Computed values

Calculations on the reaction Al(MeCp)(CH3)2* → Al(CH3)2* + (MeCp)* on Al/Sc-terminated Al3Sc(111) with RPBE//rev-vdW-DF2 (remark: this method puts whole depositions too far uphill) yield a reaction energy (each species adsorbed separately) of -1.01 eV.

Calculations on IrO(CH2CHCHCH2)* → IrO* + CH2CHCHCH2* on Ir(211) with optB88-vdW//rev-vdW-DF2 (remark: this method puts whole depositions too far uphill) yield a reaction energy (each species adsorbed separately) of -0.77 eV.

Calculations on the reaction Ru(dmbd)(CO)3* → Ru(CH3C(CH2)C(CH2)CH2)(CO)3* + H* on Ru(10-15) (dmbd: 2,3-dimethylbutadiene) with RPBE//rev-vdW-DF2 (remark: this method puts whole depositions too far uphill) yield a reaction energy (each species adsorbed separately) of -0.30 eV.

Calculations on the reaction COH* → CO* + H* on Al/Co-terminated CoAl(110) with rev-vdW-DF2 (remark: not checked against measurements) yield a reaction energy (each species adsorbed separately) of -1.27 eV.

With r2SCAN+rVV10//rev-vdW-DF2, we obtain for the reaction Ni(Me-amd)* + O* → Ni(CH3NC(CH3)NCH2)* + OH* on Ni(111) (Me-amd: N,N'-dimethylacetamidinate) (remark: this method puts whole depositions too far uphill) a reaction energy (each species adsorbed separately) of -0.05 eV.

Calculations on the surface reaction CH3CCH_ads → CH2CCH_ads + H_ads on single-crystal Mo(111) with r2SCAN+rVV10//rev-vdW-DF2 (remark: not checked against measurements) yield a reaction energy (each species adsorbed separately) of -0.42 eV.

Calculations on the reaction SiH2I* → SiHI* + H* on Cu(111) with optB88-vdW//rev-vdW-DF2 (remark: not checked against measurements) yield a reaction energy (each species adsorbed separately) of 0.23 eV.

Calculations on the reaction SiHBr3* → SiHBr2* + Br* on Si-terminated TaSi2(10-12) with optB88-vdW//rev-vdW-DF2 (remark: not checked against measurements) yield a reaction energy (each species adsorbed separately) of -1.04 eV.

Calculations on SiClN(CH3)2(ads) → SiN(CH3)2(ads) + Cl(ads) on TiSi(210) (Si termination, b < c < a setting) with optB88-vdW//rev-vdW-DF2 (remark: not checked against measurements) yield a reaction energy (each species adsorbed separately) of -0.10 eV.

Calculations on the reaction Mo(OH)* → MoO* + H* on Mo/Si-terminated tetragonal MoSi2(110) with optB88-vdW//rev-vdW-DF2 (remark: this method puts whole depositions too far uphill) yield a reaction energy (each species adsorbed separately) of 0.06 eV.

With rev-vdW-DF2 on r2SCAN+rVV10 geometries, we obtain for the reaction Ti-O + H2O → Ti-OH + H-O of one molecule with one Ti-O bond in SrTiO3 (amorphous) (one site chosen for a low-lying TS, bond length 1.8 Å, attacked Ti neighbors: 5 O, leaving O neighbors: 1 Ti + 3 Sr, angles to the bond: 94°, 105°, 156°) (remark: the same calculation in r2SCAN+rVV10 missed its lab check on reaction energies; a learned potential made the glass; other bonds change too; the search is unsure in glasses with a metal; the molecule splits at another bond first; the attacked bond doesn't fully break) a reaction energy (from the free gas and the empty glass, negative if favourable) of -0.76 eV.

Calculations on chain-C6(ad) → CCCC(ad) + C2(ad) on the Si termination of Mo3Si(110) (chain-C6: a chain of bare carbon atoms) with optB88-vdW//rev-vdW-DF2 (remark: not checked against measurements) yield a reaction energy (each species adsorbed separately) of 0.08 eV.

Calculations on the reaction Ge (adatom) + Si (top layer) → Ge (top layer) + Si (adatom) (an adatom's exchange into the top layer) on clean Si0.5Ge0.5(001)-2×1, strained to the lattice of Si (−2.0%) (2.36 nm² cell) with RPBE//r2SCAN+rVV10 (remark: not checked against measurements; one random arrangement of the alloy) yield a reaction energy of 0.35 eV.

With rev-vdW-DF2, we obtain for the reaction Al(CH3CH(CH2)CH3)I* → AlI* + CH3CH(CH2)CH3* on Al-terminated Al3Ti(110) (remark: this method puts whole depositions too far uphill) a reaction energy (each species adsorbed separately) of 0.50 eV.

Calculations on the reaction MoF6 → MoF5* + F* at a full inhibitor layer of butylphosphonic acid (bound by BuPO3H2 + OH* → PC4H10O3* + H2O; 3.4 per nm²), less one molecule per cell, on amorphous SiO2 with 4.1 OH per nm² (1.45 nm² cell) with rev-vdW-DF2//r2SCAN+rVV10 (remark: not checked against measurements; one patch of a glass that a learned potential made; the slab has a lower form) yield a reaction energy (from the separated reactants to the adsorbed products) of 0.11 eV.

Calculations on the etch step F2(g) → F (near the surface, with no covalent bond to it) + F (on 1 B) (F2 breaking its F-F bond) on monolayer h-BN (1.35 nm² supercell) with RPBE//r2SCAN+rVV10 (remark: not checked against measurements; a structure isn't fully relaxed) yield a reaction energy (from the separated reactants to the product) of -0.06 eV.

Calculations on the surface reaction CH3CH(CH2)NC(CH3)O_ads → CH3CH(CH)NC(CH3)O_ads + H_ads on single-crystal Co(0001) with rev-vdW-DF2 (remark: not checked against measurements) yield a reaction energy (each species adsorbed separately) of -0.12 eV.

With optB88-vdW//rev-vdW-DF2, we obtain for the reaction IrCp(CO)2* → Ir(CO)2* + (Cp)* on Si-terminated IrSi(011) (axes b < a < c) (remark: this method puts whole depositions too far uphill) a reaction energy (each species adsorbed separately) of -1.09 eV.

Calculations on the decomposition of chemisorbed or physisorbed CH3C(CH2)CH2 to surface-bound CH3C(CH)CH2 and H on N/Ti-terminated TiN(100) with optB88-vdW//rev-vdW-DF2 (remark: not checked against measurements) yield a reaction energy (each species adsorbed separately) of 1.69 eV.

With r2SCAN+rVV10//rev-vdW-DF2, we obtain for the surface reaction WCl3_ads → WCl2_ads + Cl_ads on single-crystal W(110) (remark: this method puts whole depositions too far uphill) a reaction energy (each species adsorbed separately) of -1.00 eV.

With RPBE//rev-vdW-DF2, we obtain for the reaction TiF2* → TiF* + F* on Si-terminated C49-TiSi2(021) (axes a < c < b) (remark: this method puts whole depositions too far uphill; the surface itself rearranges) a reaction energy (each species adsorbed separately) of -0.10 eV.

With optB88-vdW//rev-vdW-DF2, we obtain for the surface reaction CHCHCHCO_ads → CCHCHCO_ads + H_ads on single-crystal Rh(111) (remark: not checked against measurements) a reaction energy (each species adsorbed separately) of -0.26 eV.

With r2SCAN+rVV10, we obtain for the reaction Si-C + CH3OH → Si-OCH3 + H-C of one molecule with one Si-C bond in hydrogenated amorphous SiCN with 39 atomic percent hydrogen (simulated as Si36N22C28H54) (attack at the Si of one SiN1C3 unit, 1.96 Å bond picked for low saddle-point energy, leaving C attached to 1 H and 3 Si at 102°, 111° and 121° to this bond) (remark: this method missed its lab check on reaction energies; the glass is a bond-switching model) a reaction energy (from the free gas and the empty glass, negative if favourable) of -1.43 eV.

Calculations on the reaction CCHC* → CHC* + C* on Si-terminated HfSi(210) (axes b < c < a) with optB88-vdW//rev-vdW-DF2 (remark: not checked against measurements; the surface itself rearranges) yield a reaction energy (each species adsorbed separately) of 1.05 eV.